{"formula": "bare TiN(100) surface", "case": "reaction [C4H9S]* + Ru(acac)2(CO)2 → [C4H9S]Ru(acac)2(CO)* + CO (Ru(acac)2(CO)2 = bis(acetylacetonato)dicarbonylruthenium) at a full inhibitor layer of butanethiol (bound by BuSH → C4H9S* + ½ H2; 5.6 per nm²), less one molecule per cell,, surface cell area 1.78 nm², p = 10 Pa", "xc": "transition-state theory on rev-vdW-DF2//r²SCAN+rVV10", "remark": "not checked against measurements; a higher saddle may lie on the way; a structure isn't fully relaxed; from a constrained structure, not a true saddle; its electronic state is in doubt; the products lie above the transition state; the reference layer relaxed to a lower form; with estimated vibrations", "log10 of the net rate per site in s⁻¹ at 150 °C, for this reaction in the absence of competing ones": -43.2, "log10 of the net rate per site in s⁻¹ at 250 °C, for this reaction in the absence of competing ones": -35.2, "log10 of the net rate per site in s⁻¹ at 350 °C, for this reaction in the absence of competing ones": -29.8}
{"formula": "amorphous HfO2 with 6.7 OH per 100 Å² of surface", "case": "reaction O-H* + LaCp3 → O-La(C5H5)2* + CpH (LaCp3 = tris(cyclopentadienyl)lanthanum) at a full inhibitor layer of (dimethylamino)trimethylsilane (bound by SiMe3(NMe2) + H* → SiC3H9* + C2H7N; 2.5 per nm²), surface cell area 1.19 nm², p = 10 Pa", "xc": "transition-state theory on r²SCAN+rVV10", "remark": "not checked against measurements; one patch of a glass that a learned potential made; with estimated vibrations", "log10 of the net rate per site in s⁻¹ at 150 °C, for this reaction in the absence of competing ones": -13.7, "log10 of the net rate per site in s⁻¹ at 250 °C, for this reaction in the absence of competing ones": -11.5, "log10 of the net rate per site in s⁻¹ at 350 °C, for this reaction in the absence of competing ones": -10.0}
{"formula": "amorphous SiO2 with 4.1 OH per 100 Å² of surface", "case": "reaction Si(OH)(OtBu)3 → C12H27O4Si* + H* (by O-H scission; Si(OH)(OtBu)3 = tris(tert-butoxy)(hydroxy)silane) at a full inhibitor layer of (dimethylamino)trimethylsilane (bound by SiMe3(NMe2) + H* → SiC3H9* + C2H7N; 2.8 per nm²), less one molecule per cell,, surface cell area 1.45 nm², p = 10 Pa", "xc": "transition-state theory on ωB97M-V//r²SCAN+rVV10", "remark": "not checked against measurements; one patch of a glass that a learned potential made; the slab has a lower form; with estimated vibrations", "log10 of the net rate per site in s⁻¹ at 150 °C, for this reaction in the absence of competing ones": -11.1, "log10 of the net rate per site in s⁻¹ at 250 °C, for this reaction in the absence of competing ones": -9.7, "log10 of the net rate per site in s⁻¹ at 350 °C, for this reaction in the absence of competing ones": -8.7}
{"formula": "bare Ru(0001) surface", "case": "reaction [C7H5O2]* + Ru(EtCp)2 → EtCp* + [C7H5O2]Ru(EtCp)* (Ru(EtCp)2 = bis(ethylcyclopentadienyl)ruthenium) at a full inhibitor layer of benzoic acid (bound by PhCOOH → C7H5O2* + ½ H2; 1.9 per nm²), surface cell area 1.57 nm², p = 10 Pa", "xc": "transition-state theory on rev-vdW-DF2//r²SCAN+rVV10", "remark": "not checked against measurements; from a constrained structure, not a true saddle; its electronic state is in doubt; the final products' energy is unknown; with estimated vibrations", "log10 of the net rate per site in s⁻¹ at 150 °C, for this reaction in the absence of competing ones": -43.2, "log10 of the net rate per site in s⁻¹ at 250 °C, for this reaction in the absence of competing ones": -35.3, "log10 of the net rate per site in s⁻¹ at 350 °C, for this reaction in the absence of competing ones": -29.8}
{"formula": "bare W(110)", "case": "reaction [C6H6N]* + HfCp2Cl2 → Cl* + [C6H6N]Hf(C5H5)2Cl* (HfCp2Cl2 = dichlorobis(cyclopentadienyl)hafnium) at a full inhibitor layer of aniline (bound by aniline → C6H6N* + ½ H2; 2.7 per nm²), 1.48 nm² cell, gas at 10 Pa", "xc": "transition-state theory on optB88-vdW//r²SCAN+rVV10", "remark": "not checked against measurements; an unconfirmed saddle; the product can fall back, so it assumes a further step that takes 1 s; with estimated vibrations", "log10 of the net rate per site in s⁻¹ at 150 °C, for this reaction in the absence of competing ones": -5.5, "log10 of the net rate per site in s⁻¹ at 250 °C, for this reaction in the absence of competing ones": -5.3, "log10 of the net rate per site in s⁻¹ at 350 °C, for this reaction in the absence of competing ones": -6.8}
{"formula": "bare Cu(111) surface", "case": "reaction SiH2(NEt2)2 → C8H21N2Si* + H* (by C-H scission; SiH2(NEt2)2 = bis(diethylamino)silane) at a full inhibitor layer of aniline (bound by aniline → C6H6N* + ½ H2; 5.4 per nm²), less one molecule per cell,, surface cell area 1.48 nm², p = 10 Pa", "xc": "transition-state theory on r²SCAN+rVV10", "remark": "not checked against measurements; assumes that the H is carried off; with estimated vibrations", "log10 of the net rate per site in s⁻¹ at 150 °C, for this reaction in the absence of competing ones": -19.9, "log10 of the net rate per site in s⁻¹ at 250 °C, for this reaction in the absence of competing ones": -16.6, "log10 of the net rate per site in s⁻¹ at 350 °C, for this reaction in the absence of competing ones": -14.4}
{"formula": "amorphous WO3 with 4.1 OH per nm² (a model of tungsten's native oxide)", "case": "reaction O-[C6H11]* + MoO2Cl2 → O-MoOCl2(O[C6H11])* at a full inhibitor layer of 3-hexyne (bound by hexyne + H* → C6H11*; 2.7 per nm²), 1.46 nm² cell, gas at 10 Pa", "xc": "transition-state theory on rev-vdW-DF2//r²SCAN+rVV10", "remark": "not checked against measurements; a surface atom is drawn up, over an unknown barrier; from a constrained structure, not a true saddle; its electronic state is in doubt; one patch of a glass that a learned potential made; the product can fall back, so it assumes a further step that takes 1 s; with estimated vibrations", "log10 of the net rate per site in s⁻¹ at 250 °C, for this reaction in the absence of competing ones": -23.9, "log10 of the net rate per site in s⁻¹ at 400 °C, for this reaction in the absence of competing ones": -20.3, "log10 of the net rate per site in s⁻¹ at 550 °C, for this reaction in the absence of competing ones": -19.1}